{"compound": "Pt₂Ag₃", "space_group": "R3̄m", "method": "EAM (force field)", "lowest optical phonon at the zone centre (negative if imaginary) [cm⁻¹]": 37.71}
{"compound": "CaB₂GeO₆", "space_group": "R3̄", "method": "MACE-MPA-0 (machine-learned potential)", "lowest optical phonon at the zone centre (negative if imaginary) [cm⁻¹]": 171.0}
{"compound": "LaCoGa₆", "space_group": "P4/mmm", "method": "HSE03", "lowest optical phonon at the zone centre (negative if imaginary) [cm⁻¹]": 70.86}
{"compound": "USAs", "space_group": "P4/nmm", "method": "PET-OMat-S (machine-learned potential)", "lowest optical phonon at the zone centre (negative if imaginary) [cm⁻¹]": 72.19}
{"compound": "CuSn2Te3", "space_group": "Immm", "method": "PET-OMat-S (machine-learned potential)", "lowest optical phonon at the zone centre (negative if imaginary) [cm⁻¹]": -78.17}
{"compound": "Pb2ZrO6", "space_group": "P-3m1", "method": "DFT-PBEsol", "lowest optical phonon at the zone centre (negative if imaginary) [cm⁻¹]": 78.56}
{"compound": "wurtzite HgTe", "method": "DFT-r2SCAN", "lowest optical phonon at the zone centre (negative if imaginary) [cm⁻¹]": 17.09}
{"compound": "Mn₃AsCl₂Br", "space_group": "Pm", "method": "MACE-MPA-0 (machine-learned potential)", "lowest optical phonon at the zone centre (negative if imaginary) [cm⁻¹]": 20.91}
{"compound": "Ag₂PbS₃", "space_group": "Cmc2₁", "method": "PET-OMat-S (machine-learned potential)", "lowest optical phonon at the zone centre (negative if imaginary) [cm⁻¹]": 22.39}
{"compound": "MgZnSSe", "space_group": "R3m", "system": "+1% biaxial strain in the (10-10) plane", "method": "DFT-PBEsol", "lowest optical phonon at the zone centre (negative if imaginary) [cm⁻¹]": 67.61}
{"compound": "Y₂SSe₂", "space_group": "C2/m", "method": "PET-MAD-S 1.6 (machine-learned potential)", "lowest optical phonon at the zone centre (negative if imaginary) [cm⁻¹]": 76.51}
{"compound": "CuNi₃S₄", "space_group": "P4̄3m", "method": "PET-OMat-S (machine-learned potential)", "lowest optical phonon at the zone centre (negative if imaginary) [cm⁻¹]": 100.4}